Relaxed structures from a DFT study of the solute Ag on the (111) surface of Rh (Fm-3m); unreconstructed, with the B step (close-packed, with a triangular microfacet), on the vicinal (332) surface with terraces 12.3 Å wide, one Ag per 8.0 Å of step

They can include metastable forms, forms that only their symmetry keeps from distorting, and reference structures, such as a clean host or a free molecule. Many lattices were held, and may come from another functional.

A slab (1 Ag and 80 Rh atoms), relaxed in PBEsol with the first 39 atoms held:
81
Lattice="8.0059 0 0 0 12.5169 0 0 0 24.5" pbc="T T F"
Rh 1.334 7.965 5.52
Rh 4.003 7.965 5.52
Rh 6.672 7.965 5.52
Rh 0 10.241 5.922
Rh 2.669 10.241 5.922
Rh 5.337 10.241 5.922
Rh 1.334 0 6.325
Rh 4.003 0 6.325
Rh 6.672 0 6.325
Rh 0 2.276 6.727
Rh 2.669 2.276 6.727
Rh 5.337 2.276 6.727
Rh 1.334 4.552 7.129
Rh 4.003 4.552 7.129
Rh 6.672 4.552 7.129
Rh 0 6.827 7.532
Rh 2.669 6.827 7.532
Rh 5.337 6.827 7.532
Rh 1.334 9.103 7.934
Rh 4.003 9.103 7.934
Rh 6.672 9.103 7.934
Rh 0 11.379 8.336
Rh 2.669 11.379 8.336
Rh 5.337 11.379 8.336
Rh 1.334 1.138 8.738
Rh 4.003 1.138 8.738
Rh 6.672 1.138 8.738
Rh 0 3.414 9.141
Rh 2.669 3.414 9.141
Rh 5.337 3.414 9.141
Rh 1.334 5.69 9.543
Rh 4.003 5.69 9.543
Rh 6.672 5.69 9.543
Rh 0 7.965 9.945
Rh 2.669 7.965 9.945
Rh 5.337 7.965 9.945
Rh 1.334 10.241 10.348
Rh 4.003 10.241 10.348
Rh 6.672 10.241 10.348
Rh 0 12.509 10.736
Rh 2.669 12.512 10.731
Rh 5.337 12.512 10.731
Rh 1.334 2.27 11.143
Rh 4.003 2.272 11.148
Rh 6.672 2.27 11.143
Rh 2.667 4.524 11.543
Rh 5.339 4.524 11.543
Rh 0 4.531 11.551
Rh 1.334 6.79 11.95
Rh 4.003 6.788 11.952
Rh 6.672 6.79 11.95
Rh 2.663 9.087 12.348
Rh 5.343 9.087 12.348
Rh 0 9.086 12.355
Rh 4.003 11.374 12.735
Rh 1.321 11.353 12.758
Rh 6.685 11.353 12.758
Rh 0 1.103 13.125
Rh 2.67 1.113 13.118
Rh 5.336 1.113 13.118
Rh 1.334 3.4 13.533
Rh 4.003 3.419 13.537
Rh 6.672 3.4 13.533
Rh 0 5.724 14.003
Rh 2.665 5.71 13.998
Rh 5.341 5.71 13.998
Rh 1.364 7.939 14.319
Rh 6.642 7.939 14.319
Rh 4.003 7.96 14.335
Rh 2.715 10.231 14.707
Rh 5.291 10.231 14.707
Rh 1.353 0.045 15.114
Rh 4.003 0.008 15.105
Rh 6.653 0.045 15.114
Ag 0 10.184 15.054
Rh 0 2.25 15.501
Rh 2.667 2.252 15.498
Rh 5.338 2.252 15.498
Rh 1.332 4.466 15.854
Rh 4.003 4.457 15.859
Rh 6.674 4.466 15.854

A slab (1 Ag and 80 Rh atoms), relaxed in PBEsol with the first 39 atoms held:
81
Lattice="8.0059 0 0 0 12.5169 0 0 0 24.5" pbc="T T F"
Rh 1.334 7.965 5.52
Rh 4.003 7.965 5.52
Rh 6.672 7.965 5.52
Rh 0 10.241 5.922
Rh 2.669 10.241 5.922
Rh 5.337 10.241 5.922
Rh 1.334 0 6.325
Rh 4.003 0 6.325
Rh 6.672 0 6.325
Rh 0 2.276 6.727
Rh 2.669 2.276 6.727
Rh 5.337 2.276 6.727
Rh 1.334 4.552 7.129
Rh 4.003 4.552 7.129
Rh 6.672 4.552 7.129
Rh 0 6.827 7.532
Rh 2.669 6.827 7.532
Rh 5.337 6.827 7.532
Rh 1.334 9.103 7.934
Rh 4.003 9.103 7.934
Rh 6.672 9.103 7.934
Rh 0 11.379 8.336
Rh 2.669 11.379 8.336
Rh 5.337 11.379 8.336
Rh 1.334 1.138 8.738
Rh 4.003 1.138 8.738
Rh 6.672 1.138 8.738
Rh 0 3.414 9.141
Rh 2.669 3.414 9.141
Rh 5.337 3.414 9.141
Rh 1.334 5.69 9.543
Rh 4.003 5.69 9.543
Rh 6.672 5.69 9.543
Rh 0 7.965 9.945
Rh 2.669 7.965 9.945
Rh 5.337 7.965 9.945
Rh 1.334 10.241 10.348
Rh 4.003 10.241 10.348
Rh 6.672 10.241 10.348
Rh 0 12.514 10.729
Rh 2.668 12.512 10.728
Rh 5.338 12.512 10.728
Rh 1.335 2.272 11.145
Rh 4.003 2.273 11.145
Rh 6.671 2.272 11.145
Rh 0 4.524 11.552
Rh 2.663 4.535 11.564
Rh 5.343 4.535 11.564
Rh 1.349 6.805 11.947
Rh 6.657 6.805 11.947
Rh 4.003 6.792 11.964
Rh 0 9.077 12.345
Rh 2.676 9.094 12.335
Rh 5.33 9.094 12.335
Rh 1.332 11.367 12.739
Rh 4.003 11.384 12.74
Rh 6.674 11.367 12.739
Rh 0 1.106 13.121
Rh 2.669 1.115 13.126
Rh 5.337 1.115 13.126
Rh 1.342 3.387 13.548
Rh 4.003 3.393 13.546
Rh 6.663 3.387 13.548
Rh 2.708 5.718 14.031
Rh 5.297 5.718 14.031
Ag 0 5.77 14.115
Rh 4.003 7.988 14.329
Rh 1.368 8.053 14.335
Rh 6.638 8.053 14.335
Rh 0 10.245 14.719
Rh 2.668 10.252 14.709
Rh 5.338 10.252 14.709
Rh 1.336 12.512 15.108
Rh 4.003 12.505 15.11
Rh 6.67 12.512 15.108
Rh 0 2.227 15.5
Rh 2.665 2.216 15.512
Rh 5.341 2.216 15.512
Rh 1.372 4.379 15.92
Rh 4.003 4.434 15.876
Rh 6.634 4.379 15.92

A slab (1 Ag and 80 Rh atoms), relaxed in PBEsol with the first 39 atoms held:
81
Lattice="8.0059 0 0 0 12.5169 0 0 0 24.5" pbc="T T F"
Rh 1.334 7.965 5.52
Rh 4.003 7.965 5.52
Rh 6.672 7.965 5.52
Rh 0 10.241 5.922
Rh 2.669 10.241 5.922
Rh 5.337 10.241 5.922
Rh 1.334 0 6.325
Rh 4.003 0 6.325
Rh 6.672 0 6.325
Rh 0 2.276 6.727
Rh 2.669 2.276 6.727
Rh 5.337 2.276 6.727
Rh 1.334 4.552 7.129
Rh 4.003 4.552 7.129
Rh 6.672 4.552 7.129
Rh 0 6.827 7.532
Rh 2.669 6.827 7.532
Rh 5.337 6.827 7.532
Rh 1.334 9.103 7.934
Rh 4.003 9.103 7.934
Rh 6.672 9.103 7.934
Rh 0 11.379 8.336
Rh 2.669 11.379 8.336
Rh 5.337 11.379 8.336
Rh 1.334 1.138 8.738
Rh 4.003 1.138 8.738
Rh 6.672 1.138 8.738
Rh 0 3.414 9.141
Rh 2.669 3.414 9.141
Rh 5.337 3.414 9.141
Rh 1.334 5.69 9.543
Rh 4.003 5.69 9.543
Rh 6.672 5.69 9.543
Rh 0 7.965 9.945
Rh 2.669 7.965 9.945
Rh 5.337 7.965 9.945
Rh 1.334 10.241 10.348
Rh 4.003 10.241 10.348
Rh 6.672 10.241 10.348
Rh 2.67 12.508 10.735
Rh 5.337 12.511 10.734
Rh 8.004 12.508 10.735
Rh 1.334 2.267 11.139
Rh 4.002 2.268 11.145
Rh 6.672 2.268 11.145
Rh 0 4.525 11.553
Rh 2.669 4.525 11.553
Rh 5.337 4.53 11.552
Rh 1.334 6.79 11.952
Rh 4.004 6.792 11.954
Rh 6.67 6.792 11.954
Rh 0 9.082 12.345
Rh 2.668 9.082 12.345
Rh 5.337 9.084 12.348
Rh 1.334 11.364 12.75
Rh 4.002 11.358 12.742
Rh 6.672 11.358 12.742
Rh 0.003 1.114 13.125
Rh 2.666 1.114 13.125
Rh 5.337 1.107 13.122
Rh 3.995 3.399 13.538
Rh 6.68 3.399 13.538
Rh 1.334 3.411 13.555
Rh 2.672 5.711 13.978
Rh 5.337 5.733 14.002
Rh 8.002 5.711 13.978
Rh 1.334 7.964 14.323
Rh 4.004 7.977 14.332
Rh 6.671 7.977 14.332
Rh 0.001 10.227 14.713
Rh 2.667 10.227 14.713
Rh 5.337 10.253 14.714
Rh 1.334 0.007 15.11
Rh 3.996 12.512 15.108
Rh 6.678 12.512 15.108
Rh 2.679 2.23 15.499
Rh 5.337 2.221 15.503
Rh 7.996 2.23 15.499
Rh 4.061 4.448 15.846
Rh 6.614 4.448 15.846
Ag 1.334 4.588 16.127

A slab (1 Ag and 81 Rh atoms), relaxed in PBEsol with the first 39 atoms held:
82
Lattice="8.0059 0 0 0 12.5169 0 0 0 24.5" pbc="T T F"
Rh 1.334 7.965 5.52
Rh 4.003 7.965 5.52
Rh 6.672 7.965 5.52
Rh 0 10.241 5.922
Rh 2.669 10.241 5.922
Rh 5.337 10.241 5.922
Rh 1.334 0 6.325
Rh 4.003 0 6.325
Rh 6.672 0 6.325
Rh 0 2.276 6.727
Rh 2.669 2.276 6.727
Rh 5.337 2.276 6.727
Rh 1.334 4.552 7.129
Rh 4.003 4.552 7.129
Rh 6.672 4.552 7.129
Rh 0 6.827 7.532
Rh 2.669 6.827 7.532
Rh 5.337 6.827 7.532
Rh 1.334 9.103 7.934
Rh 4.003 9.103 7.934
Rh 6.672 9.103 7.934
Rh 0 11.379 8.336
Rh 2.669 11.379 8.336
Rh 5.337 11.379 8.336
Rh 1.334 1.138 8.738
Rh 4.003 1.138 8.738
Rh 6.672 1.138 8.738
Rh 0 3.414 9.141
Rh 2.669 3.414 9.141
Rh 5.337 3.414 9.141
Rh 1.334 5.69 9.543
Rh 4.003 5.69 9.543
Rh 6.672 5.69 9.543
Rh 0 7.965 9.945
Rh 2.669 7.965 9.945
Rh 5.337 7.965 9.945
Rh 1.334 10.241 10.348
Rh 4.003 10.241 10.348
Rh 6.672 10.241 10.348
Rh 0 12.509 10.735
Rh 2.669 12.507 10.735
Rh 5.337 12.509 10.735
Rh 1.334 2.267 11.144
Rh 4.003 2.267 11.144
Rh 6.672 2.269 11.146
Rh 2.669 4.531 11.56
Rh 5.338 4.53 11.556
Rh 8.005 4.53 11.556
Rh 1.332 6.794 11.956
Rh 4.006 6.794 11.956
Rh 6.672 6.79 11.959
Rh 0 9.085 12.344
Rh 2.669 9.083 12.35
Rh 5.337 9.085 12.344
Rh 1.338 11.363 12.754
Rh 3.999 11.363 12.754
Rh 6.672 11.359 12.752
Rh 2.669 1.113 13.126
Rh 5.339 1.11 13.129
Rh 8.004 1.11 13.129
Rh 1.332 3.395 13.536
Rh 4.006 3.395 13.536
Rh 6.672 3.399 13.539
Rh 2.669 5.688 13.956
Rh 5.34 5.716 14.013
Rh 8.003 5.716 14.013
Rh 1.315 7.988 14.335
Rh 4.022 7.988 14.335
Rh 6.672 7.975 14.33
Rh -0.001 10.24 14.717
Rh 2.669 10.231 14.732
Rh 5.338 10.24 14.717
Rh 1.335 0.009 15.115
Rh 4.002 0.009 15.115
Rh 6.672 12.51 15.116
Rh -0.001 2.249 15.504
Rh 5.338 2.249 15.504
Rh 2.669 2.255 15.505
Rh 1.322 4.46 15.883
Rh 4.015 4.46 15.883
Rh 6.672 4.46 15.864
Ag 2.669 6.833 16.418

A slab (1 Ag and 81 Rh atoms), relaxed in PBEsol with the first 39 atoms held:
82
Lattice="8.0059 0 0 0 12.5169 0 0 0 24.5" pbc="T T F"
Rh 1.334 7.965 5.52
Rh 4.003 7.965 5.52
Rh 6.672 7.965 5.52
Rh 0 10.241 5.922
Rh 2.669 10.241 5.922
Rh 5.337 10.241 5.922
Rh 1.334 0 6.325
Rh 4.003 0 6.325
Rh 6.672 0 6.325
Rh 0 2.276 6.727
Rh 2.669 2.276 6.727
Rh 5.337 2.276 6.727
Rh 1.334 4.552 7.129
Rh 4.003 4.552 7.129
Rh 6.672 4.552 7.129
Rh 0 6.827 7.532
Rh 2.669 6.827 7.532
Rh 5.337 6.827 7.532
Rh 1.334 9.103 7.934
Rh 4.003 9.103 7.934
Rh 6.672 9.103 7.934
Rh 0 11.379 8.336
Rh 2.669 11.379 8.336
Rh 5.337 11.379 8.336
Rh 1.334 1.138 8.738
Rh 4.003 1.138 8.738
Rh 6.672 1.138 8.738
Rh 0 3.414 9.141
Rh 2.669 3.414 9.141
Rh 5.337 3.414 9.141
Rh 1.334 5.69 9.543
Rh 4.003 5.69 9.543
Rh 6.672 5.69 9.543
Rh 0 7.965 9.945
Rh 2.669 7.965 9.945
Rh 5.337 7.965 9.945
Rh 1.334 10.241 10.348
Rh 4.003 10.241 10.348
Rh 6.672 10.241 10.348
Rh 2.67 12.511 10.735
Rh 5.337 12.514 10.729
Rh 8.004 12.511 10.735
Rh 1.334 2.268 11.149
Rh 4.006 2.272 11.145
Rh 6.669 2.272 11.145
Rh 0.001 4.529 11.553
Rh 2.668 4.529 11.553
Rh 5.337 4.529 11.552
Rh 1.334 6.794 11.964
Rh 4.003 6.789 11.959
Rh 6.671 6.789 11.959
Rh -0.001 9.084 12.346
Rh 2.669 9.084 12.346
Rh 5.337 9.082 12.345
Rh 1.334 11.361 12.755
Rh 4.004 11.36 12.751
Rh 6.671 11.36 12.751
Rh 0.001 1.109 13.128
Rh 2.667 1.109 13.128
Rh 5.337 1.104 13.136
Rh 1.334 3.4 13.538
Rh 4.003 3.399 13.539
Rh 6.671 3.399 13.539
Rh 0 5.715 14.011
Rh 2.669 5.715 14.011
Rh 5.337 5.716 14.01
Rh 1.334 7.969 14.333
Rh 4.002 7.963 14.327
Rh 6.673 7.963 14.327
Rh 2.698 10.218 14.717
Rh 5.337 10.233 14.716
Rh 7.976 10.218 14.717
Rh 1.334 0.03 15.124
Rh 4.003 0.003 15.121
Rh 6.672 0.003 15.121
Rh 5.337 2.249 15.504
Rh 2.673 2.25 15.502
Rh 8.001 2.25 15.502
Rh 1.334 4.462 15.86
Rh 4.003 4.46 15.862
Rh 6.672 4.46 15.862
Ag 1.334 10.617 16.993

A slab (1 Ag and 81 Rh atoms), relaxed in PBEsol with the first 39 atoms held:
82
Lattice="8.0059 0 0 0 12.5169 0 0 0 24.5" pbc="T T F"
Rh 1.334 7.965 5.52
Rh 4.003 7.965 5.52
Rh 6.672 7.965 5.52
Rh 0 10.241 5.922
Rh 2.669 10.241 5.922
Rh 5.337 10.241 5.922
Rh 1.334 0 6.325
Rh 4.003 0 6.325
Rh 6.672 0 6.325
Rh 0 2.276 6.727
Rh 2.669 2.276 6.727
Rh 5.337 2.276 6.727
Rh 1.334 4.552 7.129
Rh 4.003 4.552 7.129
Rh 6.672 4.552 7.129
Rh 0 6.827 7.532
Rh 2.669 6.827 7.532
Rh 5.337 6.827 7.532
Rh 1.334 9.103 7.934
Rh 4.003 9.103 7.934
Rh 6.672 9.103 7.934
Rh 0 11.379 8.336
Rh 2.669 11.379 8.336
Rh 5.337 11.379 8.336
Rh 1.334 1.138 8.738
Rh 4.003 1.138 8.738
Rh 6.672 1.138 8.738
Rh 0 3.414 9.141
Rh 2.669 3.414 9.141
Rh 5.337 3.414 9.141
Rh 1.334 5.69 9.543
Rh 4.003 5.69 9.543
Rh 6.672 5.69 9.543
Rh 0 7.965 9.945
Rh 2.669 7.965 9.945
Rh 5.337 7.965 9.945
Rh 1.334 10.241 10.348
Rh 4.003 10.241 10.348
Rh 6.672 10.241 10.348
Rh 0 12.51 10.735
Rh 2.671 12.511 10.735
Rh 5.335 12.511 10.735
Rh 1.337 2.271 11.147
Rh 4.003 2.278 11.136
Rh 6.669 2.271 11.147
Rh 0 4.528 11.554
Rh 2.668 4.528 11.554
Rh 5.338 4.528 11.554
Rh 1.335 6.79 11.959
Rh 4.003 6.788 11.958
Rh 6.671 6.79 11.959
Rh 0 9.084 12.347
Rh 2.67 9.084 12.348
Rh 5.336 9.084 12.348
Rh 1.336 11.361 12.75
Rh 4.003 11.356 12.758
Rh 6.67 11.361 12.75
Rh 0 1.108 13.128
Rh 2.668 1.109 13.129
Rh 5.337 1.109 13.129
Rh 1.331 3.398 13.542
Rh 4.003 3.398 13.537
Rh 6.674 3.398 13.542
Rh 0 5.715 14.01
Rh 2.668 5.715 14.011
Rh 5.338 5.715 14.011
Rh 1.338 7.964 14.327
Rh 4.003 7.966 14.328
Rh 6.668 7.964 14.327
Rh 0 10.196 14.709
Rh 2.664 10.228 14.726
Rh 5.342 10.228 14.726
Rh 1.367 0.017 15.114
Rh 4.003 0.006 15.115
Rh 6.639 0.017 15.114
Rh 0 2.24 15.515
Rh 2.669 2.253 15.504
Rh 5.337 2.253 15.504
Rh 1.333 4.462 15.862
Rh 4.003 4.462 15.863
Rh 6.673 4.462 15.862
Ag 0 11.393 17.113
